Calculated properties

## TiTa₆Nb₂ (space group P3̄m1)
DFT-r2SCAN results
lattice parameter along the a axis: 4.647 Å
lattice constant c: 8.621 Å

## ordered PtSe₁.₅Te₀.₅ (space group P2/m)
r2SCAN+rVV10 results
average interlayer spacing: 10.52 Å

## CoNiAl (space group I4₁md)
MACE-MPA-0 (machine-learned potential) results
enthalpy of formation: -0.34 eV/atom

## Ta₂Nb₂MoSe₁₀ (space group Cm)
rVV10 results
density of electronic states g(E) within roughly 0.4 eV on either side of the Fermi level: 0.602 states/eV per atom

## CrMnNi₆ (space group P4/mmm), neutral vacant nickel site (Va_Ni) (next to 4 Cr and 8 Ni), relative to the pure elements, supercell of 32 atoms
DFT-PBEsol results
defect formation energy: 2.02 eV

## Co2Pt2Ni3 (space group R-3m), (11-20) surface, 6.5 Å film
DFT-r2SCAN results
work function Φ: 4.67 eV

## NiAgCu₂ (space group R3̄m)
PBEsol+DMFT results
computed E_gap: 0.00 eV

## Zr₂TaWSi₂ (space group Pmn2₁)
TM results
density of electronic states g(E) within roughly 0.4 eV on either side of the Fermi level: 0.302 states/eV per atom

## V5Cr4Ni (space group P4/mmm)
DFT-r2SCAN results
density of electronic states g(E) within roughly 0.2 eV on either side of the Fermi level: 0.985 states/eV per atom

## CoI₃ (space group C2/m), atomically thin sheet, 2-layer
DFT (LDA) results
remark: doubtful
hole conductivity effective mass (directional harmonic mean): 5.419 m₀

## AgCuAu₂Sn₂ (001) (space group Immm), 6.8-Å-thick slab
DFT (LDA) results
remark: doubtful: it includes the strain energy of another functional's geometry
E_surf: 0.85 J m⁻²

## Pd₂ZnIn (110) (space group Fm3̄m), 8.9-Å-thick slab
r2SCAN+D3(BJ) results
E_surf: 1.44 J m⁻²